Calculations on gaseous SiMe(vinyl) (name: methyl(vinyl)silicon) with G0W0@ωB97X-D3(BJ)//ωB97X-D3(BJ) (remark: not checked against measurements) yield an electron binding energy of occupied level 9, numbered downward from the highest with degenerate levels taken together of 22.5 eV and an electron binding energy of occupied level 10, numbered downward from the highest with degenerate levels taken together of 24.4 eV.